* InGaAs (In fraction 0.5)/Al0.25Ga0.75As0.75Sb0.25 interface grown on In0.25Al0.75As(001): HSE06 with spin–orbit coupling CBM of Al0.25Ga0.75As0.75Sb0.25 relative to In0.5Ga0.5As 0.531 eV, VBM of In0.5Ga0.5As relative to Al0.25Ga0.75As0.75Sb0.25 -0.0659 eV, calculated E_g(In0.5Ga0.5As) 0.727 eV, calculated E_g(Al0.25Ga0.75As0.75Sb0.25) 1.19 eV
* NaSc6Bi3(001) slab (#99): r2SCAN+rVV10 γ_surf 0.64 J/m²
* P4/mbm RbAlF4 (100) on a Pmn21 Cu2CdSiS4 (110) substrate: r2SCAN+rVV10 separation work 0.358 J/m², shortest nearest-neighbor distance across the interface 2.26 Å, interface dipole Δ -0.637 eV
* Fd-3m MgAl2O4 (111) on a R-3 MnTiO3 (01-12) substrate: r2SCAN+rVV10 separation work 2.54 J/m², shortest nearest-neighbor distance across the interface 1.88 Å, interface dipole Δ -2.23 eV